First-principles data

When tetragonal Ba2ScTaO6 (P4/mmm) is calculated with PBEsol, the E_form is -3.21 eV atom⁻¹.
We ran PET-OMat-S (machine-learned potential) on CoCrSb (Pnma) (remark: doubtful: it relaxed to a cell whose proportions differ from the given one's by over 8%) and found that its E_form is 0.24 eV atom⁻¹.
We ran PET-OMAD-S (machine-learned potential) on triclinic CuAg3C4N4S4 (P1) and found that its E_form is 0.26 eV atom⁻¹.
When monoclinic PbSn5Te6 (C2/m) is calculated with r2SCAN+rVV10 (remark: doubtful: it includes the strain energy of another functional's geometry), the E_form is -0.32 eV atom⁻¹.